Crystal; Symmetry; System; Theory; Remark; Result; observed
TaWN2; Pmm2; C substituting for N (next to 2 Ta and 4 W), 4.17% C; r2SCAN meta-GGA; -; "lattice constant a 2.879 Å; lattice constant b 8.702 Å; lattice constant c 5.017 Å; mean distance from the doped site to its 6 nearest neighbours 2.192 Å; change in volume per atom 0.082 %"; -
ordered Si0.5Ge0.5; No. 26; neutral silicon vacancy (next to 3 Ge and 1 Si), 24-atom simulation cell; MS2; doubtful; "net spin moment of the cell 0.107 μB; largest spin moment on one atom 0.006 μB"; -
ordered PdGe0.5Si0.5; No. 4; (100) face, slab thickness = 9.8 Å; DFT (PBEsol); -; density of states within about 0.2 eV of the Fermi level 0.347 states/eV per atom; -
RbCuTe; P4/nmm; (100) surface, 4.7 Å film; DFT (PBE); -; surface energy 0.13 J/m2; -
Pb4S2SeTe; No. 160; arsenic-for-selenium substitution, 1/4 substitution; DFT-LDA; -; "calculated widest gap near the Fermi level 0.257 eV; calculated gap between filled and empty levels 0.000 eV"; -
InGaAl2N4; Pm; -; PET-OMAD-S (machine-learned potential); -; volume 11.9 Å³/atom; -
VMo3Te2S6; No. 6; -; rVV10; -; "density of states within about 0.4 eV of the Fermi level 0.423 states/eV per atom; energy of mixing from VMo3Te8 and VMo3S8 in the Pm structure -36.62 meV/atom"; -
Cs2CdCl2F2; No. 139; -; DFT (PBE); -; "density 3.778 g/cm³; mean distance to the nearest neighbour 2.521 Å; lattice constant a 5.426 Å; lattice constant c 14.54 Å; mean distance from Cl to its nearest neighbour 2.713 Å; mean distance from F to its nearest neighbour 2.190 Å"; -
MoB4; No. 71; -; rSCAN; -; calculated band gap 0.00 eV; -
ZrGeO4; No. 65; (010) face, slab thickness = 6.7 Å; DFT (PBEsol); -; surface energy 0.92 J/m2; -
half-Heusler ZrCoSb; -; -; r2SCAN meta-GGA; -; volume 18.6 Å³/atom; -
LaSi2NbO8; I-4m2; Ga substituting for Si (site 2 of 2), 1 in 8; DFT (PBEsol); doubtful: the moment doesn't fit the electron count, so bands are partly filled on this k-mesh; "calculated widest gap near the Fermi level 2.638 eV; calculated gap between filled and empty levels 0.000 eV"; -
WMo2S6; No. 8; free-standing 2D crystal, 4L; r2SCAN+D3(BJ); doubtful; ionization potential 5.33 eV; -
TaSiC2; No. 160; (11-20) face, slab thickness = 4.8 Å; DFT (PBEsol); -; surface energy 2.13 J/m2; -
Pt3Zn3Ge2; No. 6; indium-for-zinc substitution (next to 5 Pt and 1 Zn), 1/12 substitution; DFT (PBEsol); -; substitution energy 0.02 eV; -
Pb3STe2; No. 164; (10-10) face, slab thickness = 3.9 Å; PET-MAD-S 1.6 (machine-learned potential); -; surface energy 0.46 J/m2; -
MoReS3Te; P3m1; Cl substituting for S (site 3 of 3), 16.7% Cl; r2SCAN+rVV10; -; density of states within about 0.4 eV of the Fermi level 0.463 states/eV per atom; -
AgCuIn4; No. 97; -; DFT (PBE); -; "lattice constant a 6.893 Å; lattice constant c 5.530 Å"; -
Sc2Se2Te; No. 119; (100) face, slab thickness = 8.2 Å; DFT (PBEsol); -; electron affinity 5.15 eV; -
InGaO3; No. 161; neutral gallium vacancy, 40-atom cell, μi = μi(pure element); DFT-LDA; doubtful: it includes the strain energy of another functional's geometry; formation energy 9.54 eV; -
ordered RuGe0.5Si0.5; No. 4; (100) face, slab thickness = 14.4 Å; DFT (PBE); -; "mean distance to the nearest neighbour 2.439 Å; distance between the film's outermost nuclei 12.93 Å; shortest distance between two atoms 2.390 Å"; -
InAl2P3; No. 156; (11-20) face, slab thickness = 7.9 Å; DFT (PBEsol); -; surface energy 0.83 J/m2; -
WMoSi4; Pmmn; (010) surface, 11.8 Å film; PET-OMat-S (machine-learned potential); -; surface energy 2.19 J/m2; -
β-MnO2; No. 136; neutral oxygen vacancy, 24-atom simulation cell; DFT-LDA; -; "density of states within about 0.4 eV of the Fermi level 0.321 states/eV per atom; spin polarisation near the Fermi level -5.52 %; net spin moment of the cell 0.109 μB; largest spin moment on one atom 3.244 μB"; -
SnSSe; No. 156; free-standing 2D crystal, 3L; DFT-LDA; doubtful; ionization potential 6.11 eV; -
Mg2BeCd2Te5; No. 160; -; DFT (PBE); -; electron effective mass 0.13 m_e; -
Pt3Se4Te2; No. 12; (100) face, slab thickness = 6.7 Å; DFT (PBE); -; surface energy 0.49 J/m2; -
Rh2Cu3Al5; No. 8; (010) face, slab thickness = 6.1 Å; r2SCAN meta-GGA; doubtful: it includes the strain energy of another functional's geometry; surface energy 1.69 J/m2; -
Ta2WMoS8; No. 25; chlorine-for-sulfur substitution (next to 1 Mo and 2 Ta), x_Cl = 12.5%; r2SCAN+D3(BJ); -; "lattice constant a 3.235 Å; lattice constant b 12.30 Å; lattice constant c 5.620 Å; mean distance from the doped site to its 3 nearest neighbours 2.509 Å; change in volume per atom -0.344 %"; -
hcp Cd; -; (0001) face, slab thickness = 15.9 Å; PBEsol+D3(BJ); -; work function 3.94 eV; Cd (P63/mmc): work function 4.1 eV (average value)
beta-FeB; No. 62; (001) face, slab thickness = 7.9 Å; DFT (PBE); -; "density of states within about 0.2 eV of the Fermi level 0.647 states/eV per atom; spin polarisation near the Fermi level -38.67 %; largest spin moment on one atom 1.902 μB"; -
thortveitite-type Cd2As2O7; -; (110) face, slab thickness = 16.4 Å; DFT (PBEsol); -; "mean distance to the nearest neighbour 1.809 Å; distance between the film's outermost nuclei 15.52 Å; shortest distance between two atoms 1.700 Å"; -